Calculated properties

| crystal | space group | theory | result |
|---|---|---|---|
| Ir₂Zn₂B | Cmcm, No. 63 | hybrid DFT (HSE06) | calculated Eg 0.0 eV |
| Cd₂Zn₂TeSe₃ | C2, No. 5 | DD-RSH-CAM with spin-orbit coupling | calculated Eg 2.1 eV |
| MnCo₅Al₂ | P4/mmm, No. 123 | DFT (r2SCAN) | maximum local moment m_max 3.22 μ_B; magnetisation μ0M 1.27 T; unsigned degree of spin polarisation at EF 75 %; min(E_non-FM) − EFM 123 meV per magnetic atom |
| (101̄)-oriented RbMn₄O₈ surface | C2/m, No. 12 | RPBE | ΔE_ads of undissociated O₂ at the RPBE level -0.53 eV |